Calculated properties

When Zr₅As₄ (space group P6₃/mcm) is calculated with PET-MAD-S 1.6 (machine-learned potential), the volume is 19.0 Å³/atom.

We ran PBEsol on CuNiCo (space group P3m1) (under 4 GPa pressure) and found that its volume is 10.5 Å³/atom.